Calculated properties

Crystal & Space group & Theory & Remark & ΔE$_{mix}$ vs. R3m WSSe and R3m ReSSe [meV atom⁻¹] \\
\hline
ReW$_3$S$_4$Se$_4$ & R3m & MACE-MPA-0 (machine-learned potential) & doubtful: it includes the strain energy of another functional's geometry & -13.12 \\